crystal  space group  theory  remark  total magnetic moment per atom [μB/atom]
triclinic B4O5S  #1  r2SCAN+rVV10  -  0.00
orthorhombic CsK2LiGe3Si  #62  r2SCAN  -  0.00
CoTe2  P-3m1  r2SCAN+rVV10  -  0.00
cubic SrPt2  #227  r2SCAN  -  0.00
hexagonal Sc10Mg2Co7B16  #191  r2SCAN  the magnetic order is undecided  0.27
monoclinic InAlSe2S  #12  r2SCAN+rVV10  -  0.00
monoclinic Mg2CdTe3  #9  r2SCAN+rVV10  -  0.00
monoclinic GaNb3N6  #11  r2SCAN  -  0.00
orthorhombic FeCrO3  #62  r2SCAN+U  -  0.00
monoclinic IrSiO4  #4  r2SCAN  the magnetic order is undecided  0.02
monoclinic Ru3S5F2  #7  r2SCAN+rVV10  -  0.00
orthorhombic BaYZrPdAu  #59  r2SCAN  the magnetic order is undecided  0.01
CrTaMo4Te6  Pm  r2SCAN+rVV10  -  0.00
monoclinic Tl2WSe4  #5  r2SCAN  -  0.00
trigonal ordered BiTe0.5Se2.5  #147  r2SCAN+rVV10  -  0.00
monoclinic Fe2Ni2Ir  #12  r2SCAN  -  1.72
tetragonal Li9Ca2MgOF13  #139  r2SCAN  -  0.00
TiGeMoO6  Cmmm  r2SCAN+U  -  0.00
monoclinic AlMo4N5  #6  r2SCAN  -  0.00
triclinic ScHf3N5  #2  r2SCAN  -  0.00
monoclinic AgNbO2(O2)  #7  r2SCAN  -  0.00
tetragonal MoSi  #129  r2SCAN  -  0.00
monoclinic Sc3O4Br  #11  r2SCAN  -  0.00
monoclinic CoMoF7  #11  r2SCAN+U+rVV10  -  0.00
monoclinic iron titanium trioxide  #9  r2SCAN+U  -  0.00
(CH3F)2(Cl2)  P21/c  rev-vdW-DF2  -  0.00
GaTiN  Cmce  r2SCAN  -  0.00
orthorhombic aluminum orthoarsenate  #65  SCAN  -  0.00
LiCuMn2O4  C2/m  r2SCAN+U  -  0.00
hexagonal CsVF3  #194  r2SCAN+U  -  0.00
orthorhombic Ca7Cu17O24  #25  r2SCAN+U  -  0.00
tetragonal Li4O  #129  r2SCAN  -  0.00